DFT results

trigonal Fe2Co3Al (P-3m1) was studied in r2SCAN, where its density equals 7.66 g/cm³, its energy above competing phases equals -1 meV/atom, its cohesive energy equals 4.86 eV/atom and its states at Fermi level equals 0.15 per eV per atom.
Within r2SCAN, rock salt LaN is found to have a density of 6.80 g/cm³, an energy above competing phases of 12 meV/atom and a cohesive energy of 5.88 eV/atom. Measurements on it find a density of 6.85 g/cm³ and a cohesive energy of 1205 kJ/mol, or 6.244 eV per atom (heats of formation).
Within r2SCAN, MgSn2O5 (Cmcm) is found to have a density of 5.46 g/cm³, an energy above competing phases of 57 meV/atom and a cohesive energy of 4.90 eV/atom.
Within r2SCAN, monoclinic RbGeH (P2_1/m) is found to have a density of 3.47 g/cm³, an energy above competing phases of 8 meV/atom and a cohesive energy of 2.54 eV/atom.